{"formula": "KCaAs", "sg": "P4/nmm", "case": "(100) surface, 10.1 Å film", "xc": "PBEsol", "electron affinity [eV]": 2.24}
{"formula": "Ge4Si11C", "sg": "Cm", "case": "neutral H interstitial, 32-atom cell", "xc": "r2SCAN+SOC", "density of states within about 0.4 eV of the Fermi level [states/eV per atom]": 0.078}
{"formula": "F3Pd", "sg": "P321", "case": "(10-10) facet, film 10.9 angstroms in thickness", "xc": "PET-MAD-S 1.6 (machine-learned potential)", "surface energy [J/m2]": 0.34}
{"formula": "CdI2-type Te2Zr", "case": "substitutional Pt on the Zr site, 1 of 9 replaced", "xc": "vdW-DF3-opt2", "remark": "doubtful", "density of states within about 0.4 eV of the Fermi level [states/eV per atom]": 0.347}
{"formula": "CaPdSi", "sg": "P21/c", "case": "Pt substituting for Pd, 1 in 8", "xc": "HSE06", "substitution energy [eV]": -0.58}
{"formula": "AlGaGeO5", "sg": "Cmc21", "xc": "MACE-MPA-0+D3(BJ) (machine-learned potential)", "shear modulus (Hill average) [GPa]": 85.06, "Young's modulus (Hill average) [GPa]": 221.7, "highest zone-centre vibration of the computed cell [cm⁻¹]": 853.9, "energy of mixing from Ga2GeO5 and Al2GeO5 in the Cmcm structure [meV/atom]": 5.029, "Poisson's ratio (Hill average)": 0.303, "longitudinal speed of sound in a polycrystal [km/s]": 7.794}
{"formula": "B2CSc", "sg": "Pmma", "xc": "OFR2", "density of states within about 0.4 eV of the Fermi level [states/eV per atom]": 0.259}
{"formula": "ordered Hg0.5Zn0.5S0.5Se0.5", "sg": "P2221", "case": "(110) facet, film 8.1 angstroms in thickness", "xc": "HSE06", "electron affinity [eV]": 4.05}
{"formula": "AlSbSe4", "sg": "C2/m", "case": "neutral Sb on the Se site (next to 1 Al and 2 Sb), relative to the pure elements, supercell of 36 atoms", "xc": "HSE06+D3(BJ)", "remark": "doubtful: it includes the strain energy of another functional's geometry", "formation energy [eV]": -1.30}
{"formula": "Cl6CsV", "sg": "F-43m", "case": "substitutional Sn on the vanadium site, 1 of 4 replaced", "xc": "DD-PBE0", "remark": "doubtful", "net spin moment of the cell [μB]": 1}
{"formula": "Y2ZrAs3", "sg": "I4/mmm", "case": "(110) surface, 8.4 Å film", "xc": "r2SCAN", "mean distance to the nearest neighbour [Å]": 2.758, "distance between the film's outermost nuclei [Å]": 5.982, "shortest distance between two atoms [Å]": 2.569}
{"formula": "CrMnO6Ti", "sg": "P312", "xc": "MS2", "remark": "not the ground state", "largest spin moment on one atom [μB]": 2.633}